WMo3Se8 (space group P-6m2), neutral Se vacancy (site 4 of 4), 48-atom cell, from the pure elements
functional: rev-vdW-DF2
remark: doubtful: it includes the strain energy of another functional's geometry
ΔEf: 2.94 eV

BaFe2Al9 (space group P6/mmm), neutral Al vacancy (10-fold site), 24-atom cell, from the pure elements
functional: PBEsol
ΔEf: 2.16 eV

NaPt3B (space group P6/mmm), neutral B interstitial, 30-atom cell, from the pure elements
functional: LDA
remark: doubtful: it includes the strain energy of another functional's geometry
ΔEf: -0.52 eV

ordered Na0.5Li0.5ScTe2 (space group P4/mmm), neutral Te vacancy (next to 2 Li and 4 Sc), 32-atom cell, from the pure elements
functional: PET-OMAD-S (machine-learned potential)
ΔEf: 3.00 eV

graphite (C) (space group P63/mmc), neutral H interstitial, 48-atom cell, from the pure elements
functional: TPSS
remark: doubtful: it includes the strain energy of another functional's geometry
ΔEf: 1.64 eV

CsMnI3 (space group P6_3/mmc), neutral I vacancy, 30-atom cell, from the pure elements
functional: PBEsol
remark: doubtful: it includes the strain energy of another functional's geometry
ΔEf: 3.01 eV

ZrTiSi2 (space group Pmc21), neutral Si vacancy (next to 2 Si, 3 Ti and 4 Zr), 32-atom cell, from the pure elements
functional: PET-OMat-S (machine-learned potential)
ΔEf: 2.32 eV

LiSbSn2O6 (space group R3), neutral Sn vacancy (site 1 of 2), 30-atom cell, from the pure elements
functional: r²SCAN
remark: doubtful: it includes the strain energy of another functional's geometry
ΔEf: 3.34 eV